DFT results

* bare Ru(0001), reaction IiPr → C9H15N2* + H* (by C-H scission; IiPr = 1,3-diisopropylimidazol-2-ylidene), 1.01 nm² cell, gas at 10 Pa: transition-state theory on r2SCAN+rVV10 (remark: this method missed its lab check on sticking probabilities; crowded by its periodic images) Arrhenius activation energy of the surface reaction starting from the adsorbed state at 250 °C 0.52 eV, log10(A / s⁻¹) for the reaction from the adsorbed state at 250 °C 13.2, log10 of the surface reaction rate constant relative to the adsorbed state, k in s⁻¹, T = 250 °C 8.2, base-10 logarithm of the reverse rate coefficient in s⁻¹ at 250 °C 5.8, log10 of the reactive sticking coefficient at 250 °C 0.0
* amorphous Al2O3 with 7.2×10¹⁴ OH/cm², reaction [C2H3O2]* + Mo(PhEt)2 → [C2H3O2]Mo(PhEt)* + PhEt (Mo(PhEt)2 = bis(ethylbenzene)molybdenum) at a full inhibitor layer of acetic acid (bound by AcOH + OH* → C2H3O2* + H2O; 5.4 per nm²), less one molecule per cell,, 1.11 nm² supercell, gas pressure 10 Pa: transition-state theory on r2SCAN+rVV10 (remark: not checked against measurements; a higher saddle may lie on the way; an unconfirmed saddle; one patch of a glass that a learned potential made; the reference layer relaxed to a lower form; the slab has a lower form; with estimated vibrations) Arrhenius activation energy of the surface reaction starting from the adsorbed state at 250 °C 1.48 eV, log10(A / s⁻¹) for the reaction from the adsorbed state at 250 °C 13.3, log10 of the surface reaction rate constant relative to the adsorbed state, k in s⁻¹, T = 250 °C -1.0, log10 of the reactive sticking coefficient at 250 °C -14.3
* methylated a-SiO2 representing SiOCH, with surface densities of 2.8 nm⁻² for Si-CH3 and 1.4 nm⁻² for OH, reaction O-H* + Ru(EtCp)2 → O-Ru(EtCp)* + EtCpH (Ru(EtCp)2 = bis(ethylcyclopentadienyl)ruthenium) at a full inhibitor layer of (diethylamino)trimethylsilane (bound by SiMe3(NEt2) + H* → SiC3H9* + C4H11N; 0.7 per nm²), 1.45 nm² supercell, gas pressure 10 Pa: transition-state theory on ωB97M-V//r2SCAN+rVV10 (remark: not checked against measurements; one patch of a glass that a learned potential made; the slab may have a lower form; with estimated vibrations) Arrhenius activation energy of the surface reaction starting from the adsorbed state at 250 °C 2.74 eV, log10 of the surface reaction rate constant relative to the adsorbed state, k in s⁻¹, T = 250 °C -13.3, base-10 logarithm of the reverse rate coefficient in s⁻¹ at 250 °C 6.5, Arrhenius activation energy for product desorption into the gas phase at 250 °C 1.14 eV, base-10 logarithm of the product desorption rate constant in s⁻¹ at 250 °C 8.2, log10 of the reactive sticking coefficient at 250 °C -24.2
* amorphous Si3N4 film surface with NH2 and NH site densities of 4.3 and 4.3 nm⁻², respectively, reaction N-H* + MoCl5 → N-MoCl4* + HCl at a full inhibitor layer of CF3C2H4SH (bound by CF3C2H4SH + NH2* → C3H4SF3* + NH3; 3.4 per nm²), less one molecule per cell,, 1.16 nm² supercell, gas pressure 10 Pa: transition-state theory on r2SCAN+rVV10 (remark: not checked against measurements; from a constrained structure, not a true saddle; its edge-sharing tetrahedra may be unusually reactive; one patch of a glass that a learned potential made; the reference layer relaxed to a lower form; the slab has a lower form; with estimated vibrations) Arrhenius activation energy of the surface reaction starting from the adsorbed state at 400 °C 0.93 eV, log10(A / s⁻¹) for the reaction from the adsorbed state at 400 °C 12.4, log10 of the surface reaction rate constant relative to the adsorbed state, k in s⁻¹, T = 400 °C 5.5, log10 of the reactive sticking coefficient at 400 °C -5.2
* bare tungsten(110), reaction Hf(NEtMe)4 → C12H31HfN4* + H* (by C-H scission; Hf(NEtMe)4 = tetrakis(ethylmethylamido)hafnium) at a full inhibitor layer of acetylacetone (enol) (bound by Hacac → C5H7O2* + ½ H2; 2.7 per nm²), 1.48 nm² supercell, gas pressure 10 Pa: transition-state theory on r2SCAN+rVV10 (remark: not checked against measurements; with estimated vibrations) Arrhenius activation energy of the surface reaction starting from the adsorbed state at 250 °C 1.86 eV, log10(A / s⁻¹) for the reaction from the adsorbed state at 250 °C 9.4, log10 of the surface reaction rate constant relative to the adsorbed state, k in s⁻¹, T = 250 °C -8.5, log10 of the reactive sticking coefficient at 250 °C -21.4
* amorphous HfO2 with 6.7×10¹⁴ OH/cm², reaction O-H* + HfCp(NMe2)3 → O-Hf(C5H5)(NMe2)2* + HNMe2 (HfCp(NMe2)3 = (cyclopentadienyl)tris(dimethylamido)hafnium) at a full inhibitor layer of butylphosphonic acid (bound by BuPO3H2 + OH* → PC4H10O3* + H2O; 3.3 per nm²), less one molecule per cell,, 1.19 nm² supercell, gas pressure 10 Pa: transition-state theory on HSE06-D3(BJ)//r2SCAN+rVV10 (remark: not checked against measurements; from a constrained structure, not a true saddle; one patch of a glass that a learned potential made; with estimated vibrations) Arrhenius activation energy of the surface reaction starting from the adsorbed state at 250 °C 0.15 eV, log10 of the surface reaction rate constant relative to the adsorbed state, k in s⁻¹, T = 250 °C 6.6, log10 of the reactive sticking coefficient at 250 °C -1.2
* bare molybdenum(110), reaction Mo(CO)6 → Mo(CO)5* + CO* at a full inhibitor layer of acetylacetone (enol) (bound by Hacac → C5H7O2* + ½ H2; 3.3 per nm²), 1.54 nm² supercell, gas pressure 10 Pa: transition-state theory on optB88-vdW//r2SCAN+rVV10 (remark: not checked against measurements; from a constrained structure, not a true saddle; with estimated vibrations) Arrhenius activation energy of the surface reaction starting from the adsorbed state at 250 °C 1.19 eV, log10 of the surface reaction rate constant relative to the adsorbed state, k in s⁻¹, T = 250 °C -2.5, base-10 logarithm of the reverse rate coefficient in s⁻¹ at 250 °C 8.4, log10 of the one-way (forward) rate per site in s⁻¹ at 250 °C, with no reverse reaction -10.4